DFT results

[r2SCAN meta-GGA] InGaZnO₄ (amorphous, quench rate = 270 K/ps), Ga atom (neighbours O at 1.82, 1.86 and 1.91 Å; nearest metal Zn at 2.87 Å; 2.62 Å from the defect) with the most spin in its sphere at an O vacancy holding one H (charge 0; as H on metal; the missing O was bonded to 1 In, 1 Ga and 2 Zn; nearest metals Ga at 1.8 Å, Zn at 2.1 Å, In at 2.4 Å, Zn at 2.6 Å and Ga at 2.6 Å) (remark: a learned potential made the glass; this form is never the stable one in HSE06): s-like net spin within the atom's PAW radius = 0.059 electrons, α minus β p-electron population in the atom's PAW sphere = 0.086 electrons, d contribution to the atomic spin moment inside the PAW sphere = 0.013 electrons